NH2/NH-terminated β-Si3N4(0001) (6.0 NH2/nm², 6.0 NH/nm²), etch step (*N)2SiF2 + H2S(g) → (*N)SiF2(SH) + *NH (H2S breaking the Si-N back bond; once the site has reacted with 1 HF; the site also has a dative bond to *NH2), 1.50 nm² cell by HSE06-D3(BJ)//r²SCAN+rVV10 → calculated band gap of the thin slab before the reaction step, including surface states 4.39 eV, vacuum-aligned HOMO level of the starting slab -5.19 eV, position of the slab's lowest empty level prior to reaction, with the vacuum level set to zero -0.80 eV, calculated E_gap (thin slab, incl. surface states, TS) 4.24 eV, calculated E_gap (thin slab, incl. surface states, products adsorbed) 4.58 eV
amorphous SiO2 surface with 1.4 free OH/nm², etch step (*O)3Si(OH) + HCl(g) → (*O)3SiCl + H2O(g) (HCl replacing OH), at the Si that starts bonded to O at 1.62, O at 1.64, O at 1.64 and O at 1.66 Å, whose 1.62 Å bond breaks, 1.45 nm² cell by HSE06-D3(BJ)//r²SCAN+rVV10 (remark: one patch of a glass that a learned potential made; one site of one small amorphous model; other bonds change too; the surface is metastable, as it has a lower form) → calculated electronic band gap of the thin slab model at the end of the step, including surface states, with any evolved gas removed 6.92 eV, vacuum-referenced energy of the slab's highest occupied state after reaction and desorption of any volatile product -8.95 eV, bottom of the slab's unoccupied states relative to vacuum at the end of the step, with any evolved gas removed -2.04 eV
Si0.5Ge0.5(100) with each Si–Ge dimer capped by OH at Si and H at Ge, alternating sides along the row, etch step (*Ge)(*GeH)(*Si)Si(OH) + HBr(g) → (*Ge)(*GeH)SiBr(OH) + *SiH (HBr breaking the Si-Si back bond), at the Si that starts bonded to O at 1.66, Si at 2.36, Ge at 2.40 and Ge at 2.47 Å, whose 2.36 Å bond breaks, 1.22 nm² cell by HSE06-D3(BJ)//r²SCAN+rVV10 (remark: its k-points omit Γ, so the gap may be too wide; one random arrangement of the alloy; other bonds change too) → calculated E_gap (thin slab, incl. surface states, products adsorbed) 2.08 eV
H-covered Si(111) with one adatom bound to each topmost Si, etch step (*Si)Si(OH)3 → *Si(OH) + Si(OH)2(g) (Si(OH)2 leaving), 1.15 nm² cell by HSE06-D3(BJ)//r²SCAN+rVV10 (remark: its k-points omit Γ, so the gap may be too wide; the saddle covers only part of the step) → calculated E_gap (thin slab, incl. surface states, TS) 1.85 eV
F-covered Ge(111) with one adatom bound to each topmost Ge, etch step (*Ge)3GeF + HF(g) → (*Ge)2GeF2 + *GeH (HF breaking the Ge-Ge back bond), 1.25 nm² cell by r²SCAN+rVV10 (remark: its k-points omit Γ, so the gap may be too wide) → calculated E_gap (thin slab, incl. surface states, TS) 1.37 eV, calculated E_gap (thin slab, incl. surface states, products adsorbed) 1.38 eV